Task: estimate the PBEsol result for Ca₂Ga₂Al₂Se₇S in Pm, No. 6.
Answer: electron effective mass 0.46 mₑ